Computed values

hybrid DFT (HSE06) run on Al6Ge5 in R-3c finished: average volume per atom = 20.1 Å^3/atom
BEEF-vdW run on CsMnSe2 in I-4m2 finished: net spin moment = 1.00 Bohr magnetons per atom
hybrid DFT (HSE06) run on BaGe2O5 in C2/c finished: formation energy = -2.03 eV atom⁻¹
MACE-MPA-0 (machine-learned potential) run on Sc6CuAuIn4 in I4/mmm, (001) biaxial strain, ε = -1.5% finished: strain energy = 1.633 meV per atom, average of the two in-plane principal stresses (tension taken as positive) = -0.850 GPa
PET-OMAD-S+D3(BJ) (machine-learned potential) run on Mg2Zn3SeTe4 in R3m (remark: without LO-TO splitting) finished: highest Γ-point phonon frequency = 320 cm-1
optPBE-vdW run on In6NP4As in P3m1, external pressure of 2 GPa finished: lowest zone-center optical phonon frequency (negative if imaginary) = 29.86 cm-1
DFT (r2SCAN) run on Hg2Mg2Se3Te in P-4m2 finished: formation energy = -0.82 eV atom⁻¹
rVV10 run on CdSn2I3Br3 in Cm finished: formation energy = -0.98 eV atom⁻¹
PET-OMat-S (machine-learned potential) run on Mg2BC2 in I4/mmm finished: formation energy = 0.20 eV atom⁻¹
optB88-vdW run on Ca4Zn in I4/m finished: DOS near E_F (about ±0.2 eV) = 0.976 states/eV per atom
LDA+SOC run on LuSF in P4/nmm finished: calculated energy gap = 1.10 eV
DFT (PBEsol) run on Ca2PdSe in R-3m finished: formation energy = -1.14 eV atom⁻¹
LDA+SOC run on β-Sn in I41/amd, +1% uniaxial strain along [001] finished: DOS near E_F (about ±0.2 eV) = 0.460 states/eV per atom, ⟨v_F⟩ = 12.54 10⁵ m/s, strain energy = 0.555 meV per atom, uniaxial stress (+ tensile, − compressive) = 0.811 GPa
hybrid DFT (HSE06) run on Pb4S3Te in C2/m finished: mean nearest-neighbour (NN) distance of sulfur for a coordination number of 6 = 3.014 Å
optB88-vdW run on Sc3C2 in P-3m1 (remark: without LO-TO splitting) finished: highest Γ-point phonon frequency = 595 cm-1
hybrid DFT (HSE06) run on InGaAlAs3 in C222_1 finished: calculated minimum direct band gap = 1.385 eV, direction-averaged hole mass m_h (harmonic mean) = 0.167 m0
hybrid DFT (HSE06) run on Zn2Cd3SSe4 in Imm2, under biaxial strain of +1.5% in the (001) plane, other dimensions fixed finished: mean NN distance = 2.524 Å, minimum first-shell coordination distance d_min of Zn = 2.492 Å, distance from Zn to its farthest first-shell neighbor = 2.533 Å
DFT (PBEsol) run on ordered Cd0.75Zn0.25Te in R3m finished: formation energy = -0.37 eV atom⁻¹
PET-OMAD-S (machine-learned potential) run on ordered Hf0.5Zr1.5Cu in P4mm finished: average volume per atom = 18.6 Å^3/atom
SevenNet-0 (machine-learned potential) run on SrAgIn2Sn in I4mm finished: elastic stiffness c44 = 5.42 GPa, polycrystalline Poisson's ratio ν (Hill average) = 0.416, aggregate compressional wave velocity V_P = 2.713 km s⁻¹, aggregate shear-wave velocity V_S = 1.030 km s⁻¹, Debye temperature from elastic wave velocities = 114.4 K
MACE-MPA-0 (machine-learned potential) run on Mn2RhB2 in Cmmm (remark: doubtful: it relaxed to a cell whose proportions differ from the given one's by over 8%) finished: formation energy = -0.41 eV atom⁻¹
DFT (r2SCAN) run on InGa2AlAs4 in Amm2 finished: lowest zone-center optical phonon frequency (negative if imaginary) = 50.95 cm-1, mean κ_lat (T = 300 K) = 22.55 W m-1 K-1, mean κ_lat of the monoisotopic crystal at T = 300 K = 22.76 W m-1 K-1
rVV10 run on W4STe7 in P3m1 finished: bulk elastic modulus = 43 GPa
DFT (r2SCAN) run on K2SiF2Cl4 in C2/m finished: highest phonon frequency at q = 0 for the cell used in the calculation = 841.8 cm-1